compound; theory; remark; lg(k_des/s⁻¹) at T = 200 °C; lg(k_des/s⁻¹) at T = 300 °C; lg(k_des/s⁻¹) at T = 400 °C
BH2OC(CH3)(CHC(CH3)(O)) adsorbed on Mo(321); detailed balance with unit sticking on r2SCAN+rVV10//rev-vdW-DF2; the same calculation in rev-vdW-DF2 missed its lab check on binding energies; -24.8; -17.1; -11.7
CHCCHCCCHCHO adsorbed on the Ru(10-11) surface; detailed balance with unit sticking on RPBE//rev-vdW-DF2; the same calculation in rev-vdW-DF2 missed its lab check on binding energies; -34.5; -24.7; -17.8
Co/Si-terminated CoSi(100) with adsorbed SiCl2; detailed balance with unit sticking on optB88-vdW//rev-vdW-DF2; the same calculation in rev-vdW-DF2 missed its lab check on binding energies; -6.4; -2.4; 0.5
AlH2Cl adsorbed on the Ir(111) surface; detailed balance with unit sticking on optB88-vdW//rev-vdW-DF2; "the same calculation in rev-vdW-DF2 missed its lab check on binding energies; a bond is so stretched that an adsorbate may be little more than its pieces"; -24.5; -17.3; -12.3